Computed values

Calculations on electron carriers in 21H-carborundum with HSE06 + SOC yield a Seebeck coefficient at 300 K (doping 1e+18 per cm³) of -434 μV/K, a Seebeck coefficient at 300 K (doping 1e+19 per cm³) of -236 μV/K and a Seebeck coefficient at 300 K (doping 1e+20 per cm³) of -58 μV/K.

With HSE06 + SOC, we obtain for electron carriers in Ba3SrTa2O9 in P6_3/m a highest power factor over relaxation time (900 K) of 17 ×10¹⁰ W/(m K² s).